Calculated properties

compound	system	theory	remark	added lattice thermal resistivity Δ(1/κL) at 300 K [m K/kW]
beta-Si3N4	Hf replacing Si, charge -2, no free-carrier scattering, 1e20 defects/cm³, averaged over directions	HSE06 (partly with r²SCAN force constants) + T-matrix and Boltzmann transport	the same calculation in r2SCAN missed its lab check on dopants that give free carriers; the defect's scattering is probably a little low; this method makes the pure crystal's conductivity far too high	16